1. VMoC (space group P3m1): GGA-PBEsol ΔHf -0.4 eV per atom
2. GaAlTe5 (space group I-4): HSE ΔHf -0.4 eV per atom
3. ordered ZnSe0.2Te0.8 (space group Cm): GGA-PBEsol ΔHf -0.4 eV per atom
4. Bi2Cs4O5 (space group Cm): LAK ΔHf -1.5 eV per atom
5. AgTeCl5F (space group I4mm): PET-MAD-S 1.6 (machine-learned potential) ΔHf -0.8 eV per atom
6. Nb4BSi (space group P4/mcc): GGA-PBEsol ΔHf -0.6 eV per atom
7. Al6Ga4PdAgLi6 (space group P-62m): r2SCAN+rVV10 ΔHf -0.3 eV per atom
8. Al2AuAgSc2 (space group P3): r2SCAN+D3(BJ)-ATM ΔHf -0.6 eV per atom
9. CdGeBr4 (space group C2/m): DFT-LDA (remark: doubtful: it includes the strain energy of another functional's geometry) ΔHf -1.0 eV per atom
10. Zn2Mg3SSe4 (space group C2): GGA-PBEsol ΔHf -1.0 eV per atom
11. Pt2Rb8As3P (space group Cm): WC (remark: doubtful: it includes the strain energy of another functional's geometry) ΔHf -0.4 eV per atom
12. Y3PTe2 (space group P-3m1): DFT-LDA (remark: doubtful: it includes the strain energy of another functional's geometry) ΔHf -1.6 eV per atom
13. Zn2Hg3SeTe4 (space group Imm2): r2SCAN-L (remark: doubtful: it includes the strain energy of another functional's geometry) ΔHf -0.3 eV per atom
14. Zn3Se2Te (space group P63mc): BEEF-vdW ΔHf -0.6 eV per atom
15. SnIn (space group Pmmn): rev-vdW-DF2 (remark: doubtful: it includes the strain energy of another functional's geometry) ΔHf 0.0 eV per atom
16. PtCsF6 (space group R-3m): r2SCAN+SOC (remark: doubtful: it includes the strain energy of another functional's geometry) ΔHf -2.0 eV per atom
17. SnMnS4 (space group P2/m): DFT-LDA (remark: doubtful: it includes the strain energy of another functional's geometry) ΔHf -0.5 eV per atom
18. Sb2SSeTe (space group C2/m): SevenNet-0 (machine-learned potential) (remark: doubtful: it includes the strain energy of another functional's geometry) ΔHf -0.2 eV per atom
19. Sc3Sb2Te (space group C2/c): r²SCAN ΔHf -1.2 eV per atom
20. TaW2Mo4 (space group Cm): GGA-PBEsol ΔHf -0.1 eV per atom
21. Ni2ZrHf3Ge2Si2 (space group Cm): SevenNet-l3i5 (machine-learned potential) ΔHf -0.8 eV per atom
22. BiAgOSe (space group P4/nmm): HSE ΔHf -0.6 eV per atom
23. Sr4Pd4Au4As4BiSb3 (space group I4mm): rVV10 (remark: doubtful: it includes the strain energy of another functional's geometry) ΔHf -0.6 eV per atom
24. PtCo3Pd4Fe (space group Cm): MACE-MPA-0 (machine-learned potential) ΔHf 0.0 eV per atom
25. ordered Cd0.75Hg0.25Te (space group Amm2): MACE-MPA-0+D3(BJ) (machine-learned potential) ΔHf -0.2 eV per atom
26. AlSrSi2 (space group P-3m1): WC (remark: doubtful: it includes the strain energy of another functional's geometry) ΔHf -0.4 eV per atom
27. ScZrCoZn (space group F-43m): rSCAN ΔHf -0.2 eV per atom
28. Au7Zn2Ga2 (space group Imm2): MACE-MPA-0 (machine-learned potential) ΔHf -0.1 eV per atom
29. ordered Mg0.2Cd0.8O (space group I-4): r²SCAN (remark: doubtful: it includes the strain energy of another functional's geometry) ΔHf -1.5 eV per atom
30. Al4Ni2ScCa (space group Amm2): optPBE-vdW (remark: doubtful: it includes the strain energy of another functional's geometry) ΔHf -0.6 eV per atom
31. NiPtAg3Fe5 (space group Pmm2): HSE (remark: doubtful: it includes the strain energy of another functional's geometry) ΔHf 0.1 eV per atom
32. ordered WS1.5Te0.5 (space group P2/m), isolated sheet, thickness 1 layer: rev-vdW-DF2 ΔHf -0.7 eV per atom